Calculations on Zn4MnSe4S (Imm2) with DFT-r2SCAN yield a modulus of rigidity of 27.0 GPa, an elastic modulus (E) of 71.1 GPa, a Poisson's ratio (μ) of 0.32, a theoretical density of 4.90 g/cc, an incompressibility K of 64.6 GPa and a Ranganathan–Ostoja-Starzewski anisotropy index of 0.82.
With DFT-r2SCAN, we obtain for tetragonal Pd8Al2Se (P4/mmm) a modulus of rigidity of 59.2 GPa, an elastic modulus (E) of 158 GPa, a Poisson's ratio (μ) of 0.34, a theoretical density of 9.76 g/cc, an incompressibility K of 164 GPa and a Ranganathan–Ostoja-Starzewski anisotropy index of 0.52.
Calculations on tetragonal Y5Al2As (I4/mcm) with DFT-r2SCAN yield a modulus of rigidity of 28.8 GPa, an elastic modulus (E) of 74.0 GPa, a Poisson's ratio (μ) of 0.28, a theoretical density of 4.65 g/cc, an incompressibility K of 56.9 GPa and a Ranganathan–Ostoja-Starzewski anisotropy index of 2.2.
Calculations on tetragonal Fe4Pt5Ag (P4/mmm) with DFT-r2SCAN yield a modulus of rigidity of 71.7 GPa, an elastic modulus (E) of 192 GPa, a Poisson's ratio (μ) of 0.34, a theoretical density of 15.1 g/cc, an incompressibility K of 201 GPa and a Ranganathan–Ostoja-Starzewski anisotropy index of 0.74.
Calculations on orthorhombic Li2VO2(PO4) (Pna2_1) with DFT-r2SCAN yield a modulus of rigidity of 44.5 GPa, an elastic modulus (E) of 110 GPa, a Poisson's ratio (μ) of 0.23, a theoretical density of 3.14 g/cc, an incompressibility K of 67.5 GPa and a Ranganathan–Ostoja-Starzewski anisotropy index of 0.30.
Calculations on trigonal Sr3Ir2H12 (P-3m1) with DFT-r2SCAN yield a modulus of rigidity of 18.9 GPa, an elastic modulus (E) of 49.5 GPa, a Poisson's ratio (μ) of 0.31, a theoretical density of 5.52 g/cc, an incompressibility K of 43.8 GPa and a Ranganathan–Ostoja-Starzewski anisotropy index of 1.5.
Calculations on orthorhombic Cs2VF6 (Cmcm) with r2SCAN+U yield a modulus of rigidity of 12.5 GPa, an elastic modulus (E) of 32.5 GPa, a Poisson's ratio (μ) of 0.30, a theoretical density of 4.35 g/cc, an incompressibility K of 26.7 GPa and a Ranganathan–Ostoja-Starzewski anisotropy index of 0.27.
Calculations on cubic PdRh5Te8 (F-43m) with DFT-r2SCAN yield a modulus of rigidity of 20.9 GPa, an elastic modulus (E) of 58.6 GPa, a Poisson's ratio (μ) of 0.40, a theoretical density of 8.13 g/cc, an incompressibility K of 95.8 GPa and a Ranganathan–Ostoja-Starzewski anisotropy index of 0.64.
Calculations on triclinic C34H44 (P-1) with r2SCAN+rVV10 yield a modulus of rigidity of 5.2 GPa, an elastic modulus (E) of 13.6 GPa, a Poisson's ratio (μ) of 0.30, a theoretical density of 1.19 g/cc, an incompressibility K of 10.9 GPa and a Ranganathan–Ostoja-Starzewski anisotropy index of 5.5.
With DFT-r2SCAN, we obtain for monoclinic AuScAs2O7 (C2) a modulus of rigidity of 40.4 GPa, an elastic modulus (E) of 106 GPa, a Poisson's ratio (μ) of 0.31, a theoretical density of 5.72 g/cc, an incompressibility K of 90.6 GPa and a Ranganathan–Ostoja-Starzewski anisotropy index of 1.2.
Calculations on tetragonal La5GeSi2 (I4/mcm) with DFT-r2SCAN yield a modulus of rigidity of 28.3 GPa, an elastic modulus (E) of 72.2 GPa, a Poisson's ratio (μ) of 0.27, a theoretical density of 5.99 g/cc, an incompressibility K of 51.4 GPa and a Ranganathan–Ostoja-Starzewski anisotropy index of 0.28.
With DFT-r2SCAN, we obtain for triclinic K2In2B2P4O16(OH)2 (P-1) a modulus of rigidity of 27.4 GPa, an elastic modulus (E) of 71.2 GPa, a Poisson's ratio (μ) of 0.30, a theoretical density of 3.42 g/cc, an incompressibility K of 54.7 GPa and a Ranganathan–Ostoja-Starzewski anisotropy index of 2.6.